Simulation summary

At the r2SCAN+rVV10 level, Sc/P co-substituted anatase TiO2 with 1 Sc and 1 P on the Ti sublattice per 16 f.u. (lowest arrangement found, stress-free, space group P1, the ideal anatase cell's axes a ≤ b) (remark: not checked against measurements; the cell is polar, so this may be a frozen ferroelectric's response; includes local shifts around the defects) shows an ionic contribution to the polarization based on formal charges of 8.6 μC cm⁻². According to r2SCAN+rVV10, Ba-substituted Ruddlesden-Popper Sr5Ti4O13 (2 Ba on Sr sites per 2 f.u.) (lowest arrangement found, stress-free, space group Cm, the ideal Ruddlesden-Popper cell's axes a ≤ b) (remark: not checked against measurements; functionals disagree on whether it's polar; the cell is polar, so this may be a frozen ferroelectric's response; includes local shifts around the defects) has an ionic contribution to the polarization based on formal charges of 4.6 μC cm⁻². At the LDA level, Zn-substituted perovskite BaZrO3 (1 Zn on Ba sites per 8 formula units) (stress-free, space group P1, pseudocubic axes a ≤ b ≤ c) (remark: not checked against measurements; the cell is polar, so this may be a frozen ferroelectric's response; includes local shifts around the defects) shows an ionic contribution to the polarization based on formal charges of 16.7 μC cm⁻². According to LDA, Pb-substituted perovskite BaTiO3 (6 Pb on Ba sites per 8 formula units) (one quasi-random cell, stress-free, space group P4mm, pseudocubic axes a ≤ b ≤ c) (remark: not checked against measurements; the cell is polar, so this may be a frozen ferroelectric's response; includes local shifts around the defects) has an ionic contribution to the polarization based on formal charges of 40.6 μC cm⁻². According to PBEsol, perovskite SrZrO3 with 1 Sr for Zr and 1 O vacancy in 8 formula units (lowest arrangement found, stress-free, space group P1, pseudocubic axes a ≤ b ≤ c) (remark: not checked against measurements; the cell is polar, so this may be a frozen ferroelectric's response; includes local shifts around the defects) has an ionic contribution to the polarization based on formal charges of 12.6 μC cm⁻². According to LDA, perovskite-phase SrZrO3 with 2 bismuth substituted for strontium and 1 strontium vacancy for every 8 formula units (lowest arrangement found, stress-free, space group Pm, pseudocubic axes a ≤ b ≤ c) (remark: not checked against measurements; the cell is polar, so this may be a frozen ferroelectric's response; includes local shifts around the defects) has an ionic contribution to the polarization based on formal charges of 10.6 μC cm⁻². At the LDA level, CaTiO3 (perovskite, 8 f.u. cell, 4 Bi in place of Ca, 4 Sc in place of Ti) (one quasi-random cell, stress-free, space group Cc, pseudocubic axes a ≤ b ≤ c) (remark: not checked against measurements; the perovskite cell's tilts and polarity may come from its cation order; the cell is polar, so this may be a frozen ferroelectric's response; includes local shifts around the defects) shows an ionic contribution to the polarization based on formal charges of 48.3 μC cm⁻². At the PBEsol level, Pb-substituted Ruddlesden-Popper Sr4Ti3O10 (4 Pb on Sr sites per 2 f.u.) (lowest arrangement found, stress-free, space group P1, the ideal Ruddlesden-Popper cell's axes a ≤ b) (remark: not checked against measurements; the cell is polar, so this may be a frozen ferroelectric's response; includes local shifts around the defects) shows an ionic contribution to the polarization based on formal charges of 5.7 μC cm⁻². According to PBEsol, perovskite SrTiO3 with 1 Ba for Sr and 1 Zr for Ti in 8 formula units (one quasi-random cell, stress-free, space group R3, pseudocubic axes a ≤ b ≤ c) (remark: not checked against measurements; the cell is polar, so this may be a frozen ferroelectric's response; omits the quantum motion that keeps real SrTiO3 non-polar; includes local shifts around the defects) has an ionic contribution to the polarization based on formal charges of 18.7 μC cm⁻². According to PBEsol, rutile TiO2 codoped with 1 Ga_Ti and 1 Cl_O per 16 f.u. (lowest arrangement found, stress-free, space group Cm, the ideal rutile cell's axes a ≤ b) (remark: not checked against measurements; the rutile cell can't hold a distortion that may lower it; the cell is polar, so this may be a frozen ferroelectric's response; undoped rutile TiO2 comes out much too soft; includes local shifts around the defects) has an ionic contribution to the polarization based on formal charges of 20.5 μC cm⁻². At the PBEsol level, anatase TiO2 with 1 Be for Ti and 1 W for Ti in 16 formula units (lowest arrangement found, stress-free, space group P1, the ideal anatase cell's axes a ≤ b) (remark: not checked against measurements; the cell is polar, so this may be a frozen ferroelectric's response; includes local shifts around the defects) shows an ionic contribution to the polarization based on formal charges of 6.2 μC cm⁻². According to r2SCAN+rVV10, perovskite SrZrO3 with 1 Ga for Zr and 1 interstitial H in 8 formula units (lowest arrangement found, stress-free, space group P1, pseudocubic axes a ≤ b ≤ c) (remark: not checked against measurements; the cell is polar, so this may be a frozen ferroelectric's response; includes local shifts around the defects) has an ionic contribution to the polarization based on formal charges of 1.1 μC cm⁻². At the PBEsol level, rutile TiO2 with 1 Pb for Ti and 2 Ta for Ti in 16 formula units (lowest arrangement found, stress-free, space group P1, the ideal rutile cell's axes a ≤ b) (remark: not checked against measurements; the rutile cell can't hold a distortion that may lower it; the cell is polar, so this may be a frozen ferroelectric's response; undoped rutile TiO2 comes out much too soft; includes local shifts around the defects) shows an ionic contribution to the polarization based on formal charges of 7.0 μC cm⁻². According to r2SCAN+rVV10, perovskite BaTiO3 with 1 La and 1 K for Ba per 8 formula units (lowest arrangement found, stress-free, space group Cm, pseudocubic axes a ≤ b ≤ c) (remark: not checked against measurements; the cell is polar, so this may be a frozen ferroelectric's response; includes local shifts around the defects) has an ionic contribution to the polarization based on formal charges of 21.4 μC cm⁻². According to PBEsol, layered perovskite Sr5Ti4O13 (Ruddlesden-Popper) with 1 K in place of Sr and 1 Ta in place of Ti for every 2 formula units (lowest arrangement found, stress-free, space group C2, the ideal Ruddlesden-Popper cell's axes a ≤ b) (remark: not checked against measurements; the cell is polar, so this may be a frozen ferroelectric's response; includes local shifts around the defects) has an ionic contribution to the polarization based on formal charges of 5.2 μC cm⁻². According to r2SCAN+rVV10, a rutile TiO2 supercell (16 formula units) with 2 La and 1 W substituting for Ti atoms (lowest arrangement found, stress-free, space group P1, the ideal rutile cell's axes a ≤ b) (remark: not checked against measurements; the rutile cell is partly reconstructed; the rutile cell can't hold a distortion that may lower it; the cell is polar, so this may be a frozen ferroelectric's response; undoped rutile TiO2 comes out much too soft; includes local shifts around the defects) has an ionic contribution to the polarization based on formal charges of 36.1 μC cm⁻².